Ba3Pd4Zn2 in C2/m
functional: DFT-r2SCAN
field gradient Vzz (Zn): 5.90 ×10²¹ V/m²
field gradient's asymmetry (Zn): 0.34
quadrupole coupling size (Zn): 17.4 MHz
highest NQR line (Zn): 5.11 MHz

GaN2SV4 in P-6m2
functional: DFT-r2SCAN
field gradient Vzz (Ga): -15.9 ×10²¹ V/m²
field gradient's asymmetry (Ga): 0.00
quadrupole coupling size (Ga): 65.7 MHz
highest NQR line (Ga): 32.9 MHz
field gradient Vzz (N): 0.09 ×10²¹ V/m²
field gradient's asymmetry (N): 0.00

ordered In1.5Al0.5F3 in Fm-3m
functional: DFT-r2SCAN
field gradient Vzz (Al): 0.00 ×10²¹ V/m²
field gradient Vzz (F): 5.52 ×10²¹ V/m²
field gradient's asymmetry (F): 0.00

AgIn2Se4 in P-42m
functional: r2SCAN+rVV10
field gradient Vzz (Se): 6.27 ×10²¹ V/m²
field gradient's asymmetry (Se): 0.95

Cl5HHgRb2 in Cmc2_1
functional: r2SCAN+rVV10
field gradient Vzz (H): 0.99 ×10²¹ V/m²
field gradient's asymmetry (H): 0.03
quadrupole coupling size (H): 0.068 MHz
highest NQR line (H): 0.052 MHz

Be(H2PO2)2 in P41212
functional: r2SCAN+rVV10
field gradient Vzz (Be): 0.062 ×10²¹ V/m²
field gradient's asymmetry (Be): 0.92
quadrupole coupling size (Be): 0.080 MHz
highest NQR line (Be): 0.045 MHz
field gradient Vzz (P): -2.19 ×10²¹ V/m²
field gradient's asymmetry (P): 0.54

BaOPbS in Pca2_1
functional: r2SCAN+rVV10
field gradient Vzz (Ba): 9.71 ×10²¹ V/m²
field gradient's asymmetry (Ba): 0.69
quadrupole coupling size (Ba): 55.4 MHz
highest NQR line (Ba): 29.8 MHz
field gradient Vzz (Pb): -49.8 ×10²¹ V/m²
field gradient's asymmetry (Pb): 0.27

Cs2SSe2 in Cmc2_1
functional: r2SCAN+rVV10
field gradient Vzz (Se): 62.7 ×10²¹ V/m²
field gradient's asymmetry (Se): 0.07
field gradient Vzz (S): -27.4 ×10²¹ V/m²
field gradient's asymmetry (S): 0.46
quadrupole coupling size (S): 46.0 MHz
highest NQR line (S): 23.8 MHz